Calculated properties

near-interface V_N in a SiO$_2$/Si$_3$N$_4$ stack, a-Si$_3$N$_4$ side, 3.1 Å from interface 1, site with 3 Si nearest neighbors; HSE06 hybrid DFT (remark: one site in one model; the glass itself may hold the carrier; not converged with the cell's size; this method missed its lab check); Fermi level above the amorphous Si$_3$N$_4$ VBM at which charge states -3 and -4 have equal formation energy 4.10 eV; depth of the (-3/-4) defect level below the conduction band edge of amorphous Si$_3$N$_4$ 0.35 eV; Fermi level above the amorphous SiO$_2$ VBM at which charge states -3 and -4 have equal formation energy 6.51 eV; depth of the (-3/-4) defect level below the conduction band edge of amorphous SiO$_2$ 0.96 eV